- tetragonal FeNbHf2 in P4/mmm: DFT-r2SCAN mean Bader atomic volume of hafnium 15.7 Å3, mean Bader atomic volume of niobium 22.3 Å3, mean Bader atomic volume of iron 17.8 Å3